First-principles data

Q: What does MACE-MPA-0 (machine-learned potential) give for LaNiPdAs2 [I-4m2] (remark: without LO-TO splitting)?
A: The highest zone-center phonon is 212 cm⁻¹.

Q: What does PBEsol give for Ta3Al5 [Cmmm] (remark: without LO-TO splitting)?
A: The highest zone-center phonon is 348 cm⁻¹.